{"compound": "amorphous Ga-Zn oxide (Ga:Zn = 1:5)", "system": "O atom (bonded to 4 Zn; 3.25 Å from the defect) at interstitial H (charge -1; as a hydroxyl; nearest metals Zn at 2.3 Å, Zn at 2.4 Å, Zn at 2.5 Å, Ga at 2.5 Å and Zn at 2.7 Å)", "method": "r2SCAN", "remark": "not checked against measurements; a learned potential made the glass; metals trap two of the electrons, and in HSE06 such forms are almost never as stable as charge +1; includes a lasting rearrangement of the glass; without the cell's charged background, about 0.2 eV higher per unit of positive charge; with the core hole its sign may differ", "initial-state oxygen 1s core-electron binding energy minus its mean value in the film without defects [eV]": 0.15, "initial-state oxygen 1s core-electron binding energy minus that of the same atom without the defect [eV]": -0.09}
{"compound": "amorphous oxide of In and Ga in the atomic ratio 1:1", "system": "O atom (bonded to 2 In and 1 Ga; 3.65 Å from the defect) at interstitial H (charge -1; as a hydroxyl; nearest metals Ga at 2.5 Å, In at 2.5 Å, In at 2.7 Å, In at 2.7 Å and In at 2.8 Å)", "method": "r2SCAN", "remark": "not checked against measurements; a learned potential made the glass; it may ionize in a larger cell; metals trap two of the electrons, and in HSE06 such forms are almost never as stable as charge +1; includes a lasting rearrangement of the glass; without the cell's charged background, about 0.2 eV higher per unit of positive charge; with the core hole its sign may differ", "initial-state oxygen 1s core-electron binding energy minus its mean value in the film without defects [eV]": -0.39, "initial-state oxygen 1s core-electron binding energy minus that of the same atom without the defect [eV]": 0.34}
{"compound": "amorphous multicomponent oxide with In, Ga and Zn cations in a mole ratio of 2:1:3", "system": "O atom (bonded to 2 In and 1 Ga; 3.17 Å from the defect) at an O vacancy holding one H (charge -1; as H on metal; the missing O was bonded to 2 In, 1 Ga and 1 Zn; nearest metals In at 1.8 Å, In at 2.2 Å, Ga at 2.4 Å, Zn at 2.8 Å and Zn at 3.4 Å)", "method": "r2SCAN", "remark": "not checked against measurements; a learned potential made the glass; it may ionize in a larger cell; metals trap two of the electrons, and in HSE06 such forms are almost never as stable as charge +1; includes a lasting rearrangement of the glass; without the cell's charged background, about 0.2 eV higher per unit of positive charge; with the core hole its sign may differ", "initial-state oxygen 1s core-electron binding energy minus its mean value in the film without defects [eV]": 0.06, "initial-state oxygen 1s core-electron binding energy minus that of the same atom without the defect [eV]": 0.01}
{"compound": "amorphous oxide of In and Ga in the atomic ratio 1:5", "system": "O atom (bonded to 1 In and 2 Ga; 3.55 Å from the defect) at an O vacancy (charge 0; the missing O was bonded to 1 In and 2 Ga; nearest metals Ga at 1.3 Å, Ga at 1.4 Å, In at 2.6 Å, Ga at 3.3 Å and In at 3.7 Å)", "method": "r2SCAN", "remark": "not checked against measurements; a learned potential made the glass; with the core hole its sign may differ", "initial-state oxygen 1s core-electron binding energy minus its mean value in the film without defects [eV]": -0.18, "initial-state oxygen 1s core-electron binding energy minus that of the same atom without the defect [eV]": 0.17}
{"compound": "amorphous oxide of In and Zn in the atomic ratio 2:1", "system": "O atom (bonded to 2 In and 2 Zn; 3.50 Å from the defect) at an O vacancy (charge 0; the missing O was bonded to 3 In and 1 Zn; nearest metals In at 1.7 Å, In at 2.2 Å, Zn at 2.3 Å, In at 2.7 Å and Zn at 3.4 Å)", "method": "r2SCAN", "remark": "not checked against measurements; a learned potential made the glass; it may ionize in a larger cell; with the core hole its sign may differ", "initial-state oxygen 1s core-electron binding energy minus its mean value in the film without defects [eV]": 0.21, "initial-state oxygen 1s core-electron binding energy minus that of the same atom without the defect [eV]": 0.08}
{"compound": "amorphous multicomponent oxide with In, Ga and Zn cations in a mole ratio of 1:4:1", "system": "O atom (bonded to 1 Ga and 2 Zn; 2.76 Å from the defect) at an O vacancy holding two H (charge +2; as one H on metal and a hydroxyl; the missing O was bonded to 3 Ga; nearest metals Ga at 1.5 Å, Zn at 2.9 Å, Ga at 3.0 Å, Ga at 3.0 Å and Ga at 3.0 Å)", "method": "r2SCAN", "remark": "not checked against measurements; a learned potential made the glass; includes a lasting rearrangement of the glass; without the cell's charged background, about 0.2 eV higher per unit of positive charge; with the core hole its sign may differ", "initial-state oxygen 1s core-electron binding energy minus its mean value in the film without defects [eV]": 0.14, "initial-state oxygen 1s core-electron binding energy minus that of the same atom without the defect [eV]": 0.45}
{"compound": "amorphous In-Ga-Zn oxide (In:Ga:Zn = 2:3:1)", "system": "O atom (bonded to 3 In; 1.49 Å from the defect) at interstitial H (charge +1; as a hydroxyl; nearest metals Ga at 2.3 Å, In at 2.6 Å, In at 2.7 Å, In at 2.9 Å and In at 2.9 Å)", "method": "r2SCAN", "remark": "not checked against measurements; a learned potential made the glass; without the cell's charged background, about 0.2 eV higher per unit of positive charge; with the core hole its sign may differ", "initial-state oxygen 1s core-electron binding energy minus its mean value in the film without defects [eV]": 0.09, "initial-state oxygen 1s core-electron binding energy minus that of the same atom without the defect [eV]": 0.00}
{"compound": "amorphous InGaZnO4 generated with a cooling rate of 270 K/ps", "system": "O atom (bonded to 1 Ga and 2 Zn; 3.95 Å from the defect) at interstitial H (charge +1; as a hydroxyl; nearest metals Zn at 2.3 Å, Zn at 2.5 Å, Ga at 2.7 Å, Ga at 3.0 Å and In at 3.0 Å)", "method": "r2SCAN", "remark": "not checked against measurements; a learned potential made the glass; without the cell's charged background, about 0.2 eV higher per unit of positive charge; with the core hole its sign may differ", "initial-state oxygen 1s core-electron binding energy minus its mean value in the film without defects [eV]": -0.26, "initial-state oxygen 1s core-electron binding energy minus that of the same atom without the defect [eV]": -0.01}
{"compound": "amorphous oxide of In and Ga in the atomic ratio 3:1", "system": "O atom (bonded to 3 In and 1 Ga; to 2 In and 1 Ga without the defect; 2.56 Å from the defect) at an O vacancy holding two H (charge +2; as one H on metal and a hydroxyl; the missing O was bonded to 3 In and 1 Ga; nearest metals Ga at 2.0 Å, In at 2.1 Å, In at 2.2 Å, In at 2.4 Å and In at 3.6 Å)", "method": "r2SCAN", "remark": "not checked against measurements; a learned potential made the glass; without the cell's charged background, about 0.2 eV higher per unit of positive charge; with the core hole its sign may differ", "initial-state oxygen 1s core-electron binding energy minus its mean value in the film without defects [eV]": 0.04, "initial-state oxygen 1s core-electron binding energy minus that of the same atom without the defect [eV]": 0.35}
{"compound": "amorphous In-Zn oxide (In:Zn = 1:2)", "system": "O atom (neighbours Zn at 2.07 Å (which has 4 O), Zn at 2.12 Å (4 O), In at 2.16 Å (5 O), In at 2.20 Å (5 O); 3.0 Å from the defect) at an O vacancy holding one H (charge +1; as H on metal; the missing O was bonded to 1 In and 3 Zn; nearest metals Zn at 1.9 Å, Zn at 2.0 Å, In at 2.3 Å, Zn at 2.6 Å and Zn at 3.4 Å)", "method": "r2SCAN", "remark": "not checked against measurements; a learned potential made the glass; without the cell's charged background, about 0.2 eV higher per unit of positive charge; with the core hole its sign may differ", "initial-state oxygen 1s core-electron binding energy minus its mean value in the film without defects [eV]": -0.13, "initial-state oxygen 1s core-electron binding energy minus that of the same atom without the defect [eV]": 0.36}
{"compound": "amorphous multicomponent oxide with In, Ga and Zn cations in a mole ratio of 2:1:2", "system": "O atom (bonded to 2 In, 1 Ga and 1 Zn; 3.22 Å from the defect) at an O vacancy (charge +2; the missing O was bonded to 1 In, 1 Ga and 2 Zn; nearest metals Ga at 2.1 Å, Zn at 2.4 Å, In at 2.6 Å, Zn at 2.8 Å and In at 3.1 Å)", "method": "r2SCAN", "remark": "not checked against measurements; a learned potential made the glass; includes a lasting rearrangement of the glass; without the cell's charged background, about 0.2 eV higher per unit of positive charge; with the core hole its sign may differ", "initial-state oxygen 1s core-electron binding energy minus its mean value in the film without defects [eV]": 0.57, "initial-state oxygen 1s core-electron binding energy minus that of the same atom without the defect [eV]": -0.11}
{"compound": "amorphous In-Ga-Zn oxide (In:Ga:Zn = 1:3:2)", "system": "O atom (bonded to 1 In, 1 Ga and 1 Zn; 1.80 Å from the defect) at interstitial H (charge +1; as a hydroxyl; nearest metals Zn at 2.3 Å, In at 2.6 Å, Ga at 2.8 Å, Zn at 2.9 Å and Ga at 2.9 Å)", "method": "r2SCAN", "remark": "not checked against measurements; a learned potential made the glass; includes a lasting rearrangement of the glass; without the cell's charged background, about 0.2 eV higher per unit of positive charge; with the core hole its sign may differ", "initial-state oxygen 1s core-electron binding energy minus its mean value in the film without defects [eV]": -0.10, "initial-state oxygen 1s core-electron binding energy minus that of the same atom without the defect [eV]": 0.12}
{"compound": "amorphous multicomponent oxide with In, Ga and Zn cations in a mole ratio of 3:1:2", "system": "O atom (bonded to 3 In and 1 Zn; 2.99 Å from the defect) at an O vacancy with one H 2.3 Å away (charge -1; as H on metal; the missing O was bonded to 3 In and 1 Ga; the metals nearest to the vacant site are Ga at 1.8 Å, In at 2.1 Å, In at 2.3 Å, In at 2.7 Å and Zn at 3.0 Å)", "method": "r2SCAN", "remark": "not checked against measurements; a learned potential made the glass; the structure isn't a minimum in HSE06; it may ionize in a larger cell; metals trap two of the electrons, and in HSE06 such forms are almost never as stable as charge +1; without the cell's charged background, about 0.2 eV higher per unit of positive charge; with the core hole its sign may differ", "initial-state oxygen 1s core-electron binding energy minus its mean value in the film without defects [eV]": 0.00, "initial-state oxygen 1s core-electron binding energy minus that of the same atom without the defect [eV]": 0.01}
{"compound": "amorphous multicomponent oxide with In, Ga and Zn cations in a mole ratio of 10:1:1", "system": "O atom (bonded to 3 In; to 4 In without the defect; 3.85 Å from the defect) at an O vacancy with one H 2.3 Å away (charge -1; as H on metal; the missing O was bonded to 3 In; the metals nearest to the vacant site are In at 1.5 Å, In at 1.9 Å, In at 2.3 Å, In at 3.1 Å and In at 3.5 Å)", "method": "r2SCAN", "remark": "not checked against measurements; a learned potential made the glass; it may ionize in a larger cell; metals trap two of the electrons, and in HSE06 such forms are almost never as stable as charge +1; without the cell's charged background, about 0.2 eV higher per unit of positive charge; with the core hole its sign may differ", "initial-state oxygen 1s core-electron binding energy minus its mean value in the film without defects [eV]": -0.35, "initial-state oxygen 1s core-electron binding energy minus that of the same atom without the defect [eV]": -0.04}
{"compound": "amorphous oxide of In and Ga in the atomic ratio 2:1", "system": "O atom (bonded to 3 In and 1 Ga; 2.99 Å from the defect) at interstitial H (charge -1; as a hydroxyl; nearest metals In at 2.4 Å, Ga at 2.4 Å, In at 2.6 Å, In at 2.6 Å and In at 3.1 Å)", "method": "r2SCAN", "remark": "not checked against measurements; a learned potential made the glass; metals trap two of the electrons, and in HSE06 such forms are almost never as stable as charge +1; includes a lasting rearrangement of the glass; without the cell's charged background, about 0.2 eV higher per unit of positive charge; with the core hole its sign may differ", "initial-state oxygen 1s core-electron binding energy minus its mean value in the film without defects [eV]": -0.24, "initial-state oxygen 1s core-electron binding energy minus that of the same atom without the defect [eV]": -0.03}
{"compound": "amorphous oxide of Ga and Zn in the atomic ratio 2:1", "system": "O atom (neighbours Ga at 1.84 Å (which has 4 O), Ga at 1.87 Å (4 O), Zn at 1.93 Å (4 O)), defect-free, melt-quenched sample 5", "method": "r2SCAN", "remark": "not checked against measurements; a learned potential made the glass", "initial-state oxygen 1s core-electron binding energy minus its mean value in the film without defects [eV]": 0.14}
{"compound": "amorphous Ga-Zn oxide (Ga:Zn = 1:2)", "system": "O atom (bonded to 1 Ga and 2 Zn; 3.78 Å from the defect) at interstitial H (charge -1; as a hydroxyl; nearest metals Ga at 2.5 Å, Zn at 2.6 Å, Ga at 2.7 Å, Zn at 2.7 Å and Zn at 2.7 Å)", "method": "r2SCAN", "remark": "not checked against measurements; a learned potential made the glass; metals trap two of the electrons, and in HSE06 such forms are almost never as stable as charge +1; without the cell's charged background, about 0.2 eV higher per unit of positive charge; with the core hole its sign may differ", "initial-state oxygen 1s core-electron binding energy minus its mean value in the film without defects [eV]": -0.15, "initial-state oxygen 1s core-electron binding energy minus that of the same atom without the defect [eV]": 0.15}
{"compound": "amorphous oxide of Ga and Zn in the atomic ratio 5:1", "system": "O atom (bonded to 3 Ga; 3.63 Å from the defect) at an O vacancy holding one H (charge +1; as H on metal; the missing O was bonded to 3 Ga; nearest metals Ga at 1.8 Å, Ga at 2.1 Å, Ga at 2.9 Å, Ga at 3.1 Å and Ga at 3.7 Å)", "method": "r2SCAN", "remark": "not checked against measurements; a learned potential made the glass; includes a lasting rearrangement of the glass; without the cell's charged background, about 0.2 eV higher per unit of positive charge; with the core hole its sign may differ", "initial-state oxygen 1s core-electron binding energy minus its mean value in the film without defects [eV]": -0.12, "initial-state oxygen 1s core-electron binding energy minus that of the same atom without the defect [eV]": -0.13}
{"compound": "amorphous multicomponent oxide with In, Ga and Zn cations in a mole ratio of 1:1:2", "system": "O atom (bonded to 1 Ga and 2 Zn; 3.97 Å from the defect) at interstitial H (charge +1; as a hydroxyl; nearest metals Zn at 2.4 Å, Zn at 2.6 Å, Ga at 2.6 Å, In at 2.8 Å and Ga at 2.8 Å)", "method": "r2SCAN", "remark": "not checked against measurements; a learned potential made the glass; without the cell's charged background, about 0.2 eV higher per unit of positive charge; with the core hole its sign may differ", "initial-state oxygen 1s core-electron binding energy minus its mean value in the film without defects [eV]": -0.32, "initial-state oxygen 1s core-electron binding energy minus that of the same atom without the defect [eV]": 0.20}
{"compound": "amorphous oxide of In and Ga in the atomic ratio 1:2", "system": "O atom (of a hydroxyl; neighbours Ga at 1.90 Å (which has 4 O), Ga at 2.15 Å (6 O), In at 2.59 Å (5 O); H at 0.986 Å; 0.99 Å from the defect) at interstitial H (charge +1; as a hydroxyl; nearest metals Ga at 2.3 Å, Ga at 2.7 Å, In at 2.7 Å, Ga at 2.8 Å and Ga at 2.9 Å)", "method": "r2SCAN", "remark": "not checked against measurements; a learned potential made the glass; includes a lasting rearrangement of the glass; without the cell's charged background, about 0.2 eV higher per unit of positive charge; with the core hole its sign may differ", "initial-state oxygen 1s core-electron binding energy minus its mean value in the film without defects [eV]": 0.56, "initial-state oxygen 1s core-electron binding energy minus that of the same atom without the defect [eV]": 0.63}
{"compound": "amorphous multicomponent oxide with In, Ga and Zn cations in a mole ratio of 3:1:1", "system": "O atom (bonded to 1 In and 2 Ga; 3.44 Å from the defect) at interstitial H (charge +1; as a hydroxyl; nearest metals In at 2.5 Å, Ga at 2.6 Å, Zn at 2.6 Å, In at 2.6 Å and In at 2.7 Å)", "method": "r2SCAN", "remark": "not checked against measurements; a learned potential made the glass; without the cell's charged background, about 0.2 eV higher per unit of positive charge; with the core hole its sign may differ", "initial-state oxygen 1s core-electron binding energy minus its mean value in the film without defects [eV]": 0.19, "initial-state oxygen 1s core-electron binding energy minus that of the same atom without the defect [eV]": 0.17}
{"compound": "amorphous multicomponent oxide with In, Ga and Zn cations in a mole ratio of 1:3:6", "system": "O atom (bonded to 2 Ga and 1 Zn; 3.78 Å from the defect) at an O vacancy (charge +2; the missing O was bonded to 2 Ga and 1 Zn; nearest metals Ga at 2.0 Å, Zn at 2.5 Å, Zn at 3.1 Å, Ga at 3.2 Å and Zn at 3.4 Å)", "method": "r2SCAN", "remark": "not checked against measurements; a learned potential made the glass; includes a lasting rearrangement of the glass; without the cell's charged background, about 0.2 eV higher per unit of positive charge; with the core hole its sign may differ", "initial-state oxygen 1s core-electron binding energy minus its mean value in the film without defects [eV]": 0.42, "initial-state oxygen 1s core-electron binding energy minus that of the same atom without the defect [eV]": 0.56}
{"compound": "amorphous HfO2 on amorphous InGaZn4O7", "system": "model's only O atom bonded to two Hf and one Ga in the amorphous HfO2 in a stack", "method": "PBEsol on HSE06 geometries", "remark": "atoms' shifts narrowly missed their lab check; one small model of the interface", "O 1s ΔBE (initial state) vs. the a-HfO2 interior average [eV]": 0.24}
{"compound": "amorphous oxide of In and Zn in the atomic ratio 1:3", "system": "O vacancy (charge +2)", "method": "r2SCAN", "remark": "not checked against measurements; a learned potential made the glass; without the cell's charged background, about 0.2 eV higher per unit of positive charge; with the core hole its sign may differ; some sites include a lasting rearrangement of the glass", "defect-induced change in the average initial-state 1s binding energy of the same oxygen atoms within 4 Å of the defect (mean across 34 sites) [eV]": 0.17, "initial-state O 1s binding energy shift (averaged over O atoms within 4 Å of the defect, relative to the same atoms in the defect-free structure, minimum of 34 sites) [eV]": -0.05, "ΔBE(O 1s) (initial state, with defect minus without for the same atoms, mean over O at r ≤ 4 Å from the defect, max over 34 sites) [eV]": 0.33}